Calculated properties

the aqueous-phase reaction between HF and Zr(OH)<sub>3</sub>(NH<sub>2</sub>) forming NH<sub>3</sub> and ZrF(OH)<sub>3</sub> (pure water as a continuum only, non-dissociated solutes at 1 mol/L) was studied in PBE0-D3(BJ)/SMD//B3LYP-D4 (remark: checked against only a few measurements; the continuum hydrates HF too weakly), where its Gibbs energy of reaction at 25 °C equals -114.5 kJ/mol.
Substitutional Be on the Zn site in ZnInGaO<sub>4</sub> in R3m (ordered crystal model, 1E20/cm3 uncharged defects, 300 K, relaxation-time approx.) was studied in r2SCAN + T-matrix and Boltzmann transport (remark: this method missed its lab check; the real, disordered material conducts heat much less well), where its phonon frequency (below which 50% of the heat is carried) equals 1.6 THz and its phonon mean free path (below which 50% of the heat is carried) equals 220 nm.
An F atom (bonded to Ti; accepting an H bond from O; one of 4 alike) of intact adsorbed TiF4 on (101)-oriented α-cristobalite SiO<sub>2</sub> with a single-silanol surface concentration of 4.9 × 10¹⁴ cm⁻² (coverage = 0.61/nm2) was studied in PBEsol ΔSCF on r2SCAN+rVV10 geometries (remark: its lab check passed, but had no case like this), where its core-level F 1s binding energy (from the vacuum level of the adsorbate-free surface, calibrated to one measured line) equals 690.90 eV.
gaseous GaHI2⁺ (doublet, cation of: hydridodiiodogallium) was studied in ωB97X-D3(BJ), where its harmonic wavenumber (mode 1 of 6 in ascending order) equals 105 cm-1, its harmonic wavenumber (mode 2 of 6 in ascending order) equals 204 cm-1, its harmonic wavenumber (mode 3 of 6 in ascending order) equals 278 cm-1, its harmonic wavenumber (mode 4 of 6 in ascending order) equals 431 cm-1, its harmonic wavenumber (mode 5 of 6 in ascending order) equals 475 cm-1 and its harmonic wavenumber (mode 6 of 6 in ascending order) equals 2158 cm-1.
wurtzite-type AlN with lithium substituted on 8.33% and vanadium on 8.33% of the cation sites (stress-free, Al<sub>40</sub>Li<sub>4</sub>V<sub>4</sub>N<sub>48</sub> SQS supercell, one configuration, monodomain) was studied in HSE06 (remark: the same calculation in r2SCAN+rVV10 missed its lab check; only r2SCAN+rVV10 found the lowest electronic state), where its piezoelectric constant d33 equals 8.0 pm/V, its piezoelectric constant d31 equals -3.0 pm/V, its piezoelectric constant d15 equals -1.7 pm/V and its piezoelectric constant d33,f of a clamped film (along c) equals 5.48 pm/V.
Within PBEsol ΔSCF on r2SCAN+rVV10 geometries, an F atom (bonded to Si of the surface; 2.0 Å below the adsorbate-free surface's top heavy atom) of reacted XeF2 (split into Xe (with no bond to the surface) and 2 × F (on Si)) on Si(100)-(2×1) with two Cl atoms per dimer, one at each end (coverage = 0.85/nm2) (remark: its lab check passed, but had no case like this; other products may be lower) is found to have a core-level F 1s binding energy (from the vacuum level of the adsorbate-free surface, calibrated to one measured line) of 690.98 eV.
Within harmonic transition-state theory on optB88-vdW//rev-vdW-DF2, Me-amd* + BH<sub>2</sub>* formation from BH<sub>2</sub>N(C(CH<sub>3</sub>)(NCH<sub>3</sub>))(CH<sub>3</sub>)* on a (10-11)-oriented Ru surface (Me-amd: N,N'-dimethylacetamidinate) (remark: the same calculation in rev-vdW-DF2 missed its lab check on barriers) is found to have a log10 of the forward rate constant in s⁻¹ (200 °C) of 1.9, a log10 of the forward rate constant in s⁻¹ (300 °C) of 4.0, a log10 of the forward rate constant in s⁻¹ (400 °C) of 5.4, a log10 of the backward rate constant in s⁻¹ (300 °C, per site at unit coverages) of 2.9 and a log10 of the reaction probability per collision from the gas (300 °C) of 0.0.
a tetragonal P4mm BaTiO<sub>3</sub>(001) ferroelectric capacitor with Ag(001) electrodes under short-circuit boundary conditions (17 cation planes thick, ending in TiO2, fcc Ag strained to fit the film, abrupt single-domain model, planes counted from the interface that the polarization points away from) was studied in r2SCAN+rVV10 (remark: not checked against measurements), where its out-of-plane polar cation-anion offset in cation plane 1 equals 0.15 Å, its out-of-plane polar cation-anion offset in cation plane 2 equals 0.07 Å, its out-of-plane polar cation-anion offset in cation plane 3 equals 0.14 Å, its out-of-plane polar cation-anion offset in cation plane 4 equals 0.10 Å, its out-of-plane polar cation-anion offset in cation plane 5 equals 0.13 Å and its out-of-plane polar cation-anion offset in cation plane 6 equals 0.10 Å.
A Ga atom (bonded to 4 O; 3.48 Å from the defect) (the higher in coupling of 2 such) at interstitial H (charge +1; as a hydroxyl; nearest metals Zn at 2.3 Å, Zn at 2.3 Å, In at 2.6 Å, Ga at 2.8 Å and In at 3.0 Å) in amorphous In-Ga-Zn oxide (In:Ga:Zn = 2:1:1) was studied in r2SCAN (remark: such values missed their lab check; a learned potential made the glass), where its quadrupole coupling C_Q of ⁷¹Ga equals 7.3 MHz and its field-gradient asymmetry η equals 0.68.
Within CCSD(T)-corrected RPA+rSE//r2SCAN+rVV10, HfCl4 adsorbed on β-Si3N4(10-10) with 4.5 NH2 and 4.5 NH per nm² (coverage 0.76 per nm², intact) (remark: not checked against measurements) is found to have an adsorption energy (negative if bound) of -2.15 eV.
dissociative ionization of gaseous IrF<sub>2</sub> into IrF + F⁺ + 2 e⁻ by electron impact was studied in B2GP-PLYP-D3(BJ)//ωB97X-D3(BJ) (remark: not checked against measurements), where its thermochemical threshold energy at 0 K equals 22.19 eV.
Within LAK on r2SCAN geometries, an In atom (bonded to 4 O; 3.81 Å from the defect) at an O vacancy (charge 0; the missing O was bonded to 2 Ga and 1 Zn; nearest metals Ga at 1.6 Å, Ga at 1.6 Å, Zn at 2.4 Å, Zn at 3.2 Å and Zn at 3.6 Å) in amorphous 1:1:2 indium-gallium-zinc oxide (remark: such values missed their lab check, which had only other elements; a learned potential made the glass) is found to have a quadrupole coupling C_Q of ¹¹⁵In of -180 MHz.
Within RPBE on rescaled rev-vdW-DF2 geometries, Ir(111) with one Ir atom 2.2 Å below the surface replaced by F (remark: the same calculation in rev-vdW-DF2 missed its lab check on pure metals) is found to have a substitution energy (F taken from gaseous HF minus ½ H2, Ir returned to solid Ir) of 4.41 eV and a segregation energy (from the like site 4.4 Å deep, negative if this site is favored) of -0.42 eV.
Within r2SCAN-D4//ωB97X-D3(BJ), the gas-phase electron-impact dissociative ionization e + SnHF → SnH⁺ + F + 2e (remark: not checked against measurements) is found to have a thermochemical threshold energy at 0 K of 12.41 eV.
Pca2_1 HfO<sub>2</sub>:(Al,Sc) with 3.12% Al and 3.12% Sc on the cation sublattice and 1.56% charge-compensating V_O on the O sublattice (fully relaxed, single Hf<sub>30</sub>AlScO<sub>63</sub> SQS) was studied in r2SCAN+rVV10 (remark: not checked against measurements), where its lattice constant a equals 5.227 Å, its lattice constant b equals 5.012 Å and its lattice constant c equals 5.033 Å.
Within HSE06-D3(BJ)//r2SCAN+rVV10, the etch step (*Ge)2(*GeH)SiH + H(g) → (*Ge)(*GeH)SiH2 + *Ge• (H• breaking the Si-Ge back bond, from the Si side) on Si0.5Ge0.5(100)-(2×1), with one H on each dimer atom (at a site with one Si that starts bonded to H at 1.49, Ge at 2.38, Ge at 2.39 and Ge at 2.45 Å, whose 2.39 Å bond breaks, 1.22 nm² cell) (remark: its k-points omit Γ, so the gap may be too wide; one random arrangement of the alloy) is found to have a theoretical gap of the thin slab with its surface states (before the step) of 2.07 eV, a highest occupied level of the slab (before the step, relative to vacuum) of -5.27 eV, a lowest unoccupied level of the slab (before the step, relative to vacuum) of -3.20 eV and a theoretical gap of the thin slab with its surface states (with the products adsorbed) of 0.96 eV.
Within r2SCAN, the Nb_Si substitution in the Ru(0001)/amorphous SiO<sub>2</sub>/Ru(0001) sandwich containing 1.1 extra O per nm² (interface 1, 2.5 Å from the electrode's outermost plane, site with 4 O neighbours, 10.5×10¹³ per cm²) (remark: one site in one model; only its sign was checked against measurements) is found to have a shift of the electron barrier (positive if the effective work function rises) of -0.22 eV.
Within r2SCAN with half a core hole, an O atom (neighbours In at 2.15 Å (which has 6 O), In at 2.22 Å (6 O), In at 2.26 Å (6 O), In at 2.34 Å (5 O); 3.87 Å from the defect) at an O vacancy (charge +2; the missing O was bonded to 3 In and 1 Zn; nearest metals In at 2.5 Å, In at 2.5 Å, In at 2.6 Å, Zn at 2.7 Å and In at 3.3 Å) in amorphous 10:1:1 indium-gallium-zinc oxide (remark: such values missed their lab check; a learned potential made the glass) is found to have a shift of the onset of the O K-edge absorption (relative to the same atom without the defect) of 0.02 eV and a shift of the centroid of the O K-edge absorption (relative to the same atom without the defect) of -0.01 eV.
Within B2GP-PLYP-D3(BJ)//ωB97X-D3(BJ), the gas-phase dissociative ionization e⁻ + Ge(SH)4 → Ge(SH)3 + SH⁺ + 2 e⁻ (remark: not checked against measurements) is found to have a thermochemical threshold energy at 0 K of 13.36 eV.
Si-terminated IrSi(011) with subsurface interstitial O (axes b < a < c, 1.3 O atoms/nm², most stable site up to 2.15 Å deep) was studied in rev-vdW-DF2, where its vibrational frequency of O in the fixed host (lowest of three modes) equals 271 cm⁻¹, its vibrational frequency of O in the fixed host (middle of three modes) equals 608 cm⁻¹ and its vibrational frequency of O in the fixed host (highest of three modes) equals 710 cm⁻¹.
Within HSE06 on r2SCAN geometries, an O atom (bonded to 1 Ga and 2 Zn; 3.81 Å from the defect) at an O vacancy holding one H (charge +1; as H on metal; the missing O was bonded to 1 In, 1 Ga and 2 Zn; nearest metals Ga at 1.9 Å, Zn at 2.0 Å, Zn at 2.4 Å, In at 2.8 Å and Zn at 3.6 Å) in amorphous In-Ga-Zn oxide (In:Ga:Zn = 1:3:6) (remark: such values missed their lab check; a learned potential made the glass) is found to have a quadrupole coupling C_Q of ¹⁷O of 5.75 MHz.
Within harmonic transition-state theory on RPBE//rev-vdW-DF2, the reaction Ti(CH3CH(CH3)O)4(NH2)* + H* → Ti(CH3CH(CH3)O)3(NH2)* + CH3CH(CH3)OH* on N/Ti-terminated TiN(100) (remark: the saddle is only one stage's, and another may be higher; the barrier may be too low, as DFT didn't follow the whole path; DFT didn't follow the whole path) is found to have a log10 of the forward rate constant in s⁻¹ (200 °C, per site at unit coverages) of 1.5, a log10 of the forward rate constant in s⁻¹ (300 °C, per site at unit coverages) of 3.7, a log10 of the forward rate constant in s⁻¹ (400 °C, per site at unit coverages) of 5.2 and a log10 of the backward rate constant in s⁻¹ (300 °C, per site at unit coverages) of 4.4.
Within ωB97X-D3(BJ), gaseous Nb(SH)5 (name: pentakis(sulfanyl)niobium) is found to have a zero-point energy of 1.331 eV.
Within r2SCAN + Landauer transport, the asymmetric 45.0° tilt grain boundary about [110], (-2 2 7)/(-5 5 3) in bcc Mo (remark: this method missed its lab check) is found to have a specific resistance of 1.08 fΩ m², a mean electron reflection probability (incident from the (-2 2 7) grain) of 56.9 %, a mean electron reflection probability (incident from the (-5 5 3) grain) of 56.4 % and a Landauer conductance per area of 0.5267 ×10¹⁵ S/m².
Within optB88-vdW//rev-vdW-DF2, the reaction CHCHCHCHCO* → CCHCHCHCO* + H* on Rh(111) (remark: the same calculation in rev-vdW-DF2 missed its lab check) is found to have an activation barrier from the adsorbed reactant of 0.68 eV.
the reaction SiHCH3* → CH3* + SiH* on Ni(111) was studied in rev-vdW-DF2 (remark: this method missed its lab check), where its activation barrier from the adsorbed reactant equals 1.03 eV.
Within r2SCAN+rVV10, the reaction Al* + CF3COOH(g) → Al(CF3COO)* + H* (on O) at a top Al atom (originally bonded to 3 O) on bare amorphous Al2O3 (1.11 nm² cell) (remark: not checked against measurements; one patch of a glass that a learned potential made) is found to have a reaction energy of the ligand's uptake of -2.89 eV.
Within PBEsol, an interstitial Cu atom in ZnO (lowest-energy state along the hop path) (remark: a rival form or path lies close; not checked against measurements) is found to have a relaxation volume (charge +1, Fermi level at the valence band top) of 16.2 Å³ and a relaxation volume (charge +1, Fermi level at the conduction band bottom) of 17.8 Å³.
Within r2SCAN+rVV10, a 5-atom Al cluster on monolayer h-BN (lowest flat-lying form) is found to have a shortest Al-Al distance within the cluster of 2.48 Å, a shortest distance to a surface N atom of 3.38 Å, a net Hirshfeld spin moment on the cluster of 0.8 μB and an adhesion energy against the free cluster frozen in this shape (positive if bound) of 0.65 eV.
Within scalar-relativistic r2SCAN, an isolated pair of neutral Ar and In atoms (lowest electronic state found) is found to have an energy of the next electron configuration found above the lowest (3.25 Å apart) of 0.34 eV.
Within r2SCAN on r2SCAN+rVV10 geometries, a free-standing (112) film of 16 cation layers cut from tetragonal (P42/nmc) HfO2 (indexed on a 3.6 × 3.6 × 5.2 Å cell, bare, held to its symmetry) (remark: not checked against measurements; keeps its phase only while its symmetry is held) is found to have a surface energy (mean of both faces) of 1.84 J/m2, an energy relative to the bulk monoclinic (P21/c) phase of 408.3 meV per cation and a magnitude of the difference between its faces' vacuum levels of 0.00 eV.
Substitutional Ca on the C site in 4H-SiC (substitutional site 2b, coordination number 4 with Si ligands, mean bond length at the site 1.88 Å) was studied in r2SCAN with HSE06 band edges (remark: the host's gap may be too narrow), where its transition level above valence band (+2/+1) equals 1.67 eV, its transition level below conduction band (+2/+1) equals 1.47 eV, its transition level above valence band (+1/0) equals 2.17 eV, its transition level below conduction band (+1/0) equals 0.97 eV, its transition level above valence band (0/-1) equals 2.44 eV and its transition level below conduction band (0/-1) equals 0.70 eV.